DFT results

Al$_4$Ir$_5$W (P4/mmm) / DFT-PBEsol / volume 13.6 Å³ per atom
ilmenite CdSnO3 (R-3) / DFT-PBEsol / volume 13.0 Å³ per atom
InScSe$_2$ (P6$_3$/mmc), biaxial ε$_∥$ = -1%, (0001) plane / PET-OMat-S (machine-learned potential) / volume 25.4 Å³ per atom
Ga$_2$La$_2$TeSe$_3$ (Pm) / r²SCAN+SOC / volume 26.1 Å³ per atom
Mo$_2$TaTi$_2$ (R$\bar{3}$m) / EAM (force field) / volume 16.9 Å³ per atom
SrS3 (P-421m) / DFT-r2SCAN / volume 22.6 Å³ per atom
Pt$_3$Cs$_2$Se$_4$ (Fmmm) / DFT-HSE06 / volume 30.6 Å³ per atom
Ga$_3$La$_2$Ca (P4/mmm) / DFT (LDA) / volume 23.9 Å³ per atom
Zr$_4$B$_2$SnGe (P$\bar{6}$m2) / SCAN / volume 18.4 Å³ per atom
TiRb$_2$Cl$_4$Br$_2$ (I4/mmm), biaxial ε$_∥$ = +2.4%, (001) plane / SCAN0 / volume 29.5 Å³ per atom
Mo$_5$Ti (Cmmm) / DFT-r2SCAN / volume 15.6 Å³ per atom
NiPdSr (Imma) / HISS / volume 18.5 Å³ per atom
Sr5Mg (P-6m2) / HSEsol+SOC / volume 50.2 Å³ per atom
CuFeSb (P4/nmm) / DFT-HSE06 / volume 16.4 Å³ per atom
Ba2TaSnO6 (P4/mmm), +0.75% uniaxial strain along [110] / r²SCAN+SOC / volume 14.5 Å³ per atom
CaS$_2$ (Cmcm) / DFT-r2SCAN / volume 24.6 Å³ per atom